1. bare Mo(110) versus GaN(0001), with OH on three in four of the top Ga atoms and H2O on the rest, initial uptake of MoF6 with no inhibitor, precursor at 10 Pa: transition-state theory on rev-vdW-DF2//r²SCAN+rVV10 (no better than guessing on published processes) (remark: this method missed its lab check on sticking probabilities; first steps on ideal surfaces, not a film's selectivity; the slab has a lower form; this approach missed its lab check on selectivity; uptake on GaN may be too high; uptake on Mo(110) may be too high) log10 of the uptake rate on Mo(110) over that on GaN (250 °C) 0.0, log10 of the uptake rate on Mo(110) over that on GaN (400 °C) 0.1, log10 of the uptake rate on Mo(110) over that on GaN (550 °C) 0.6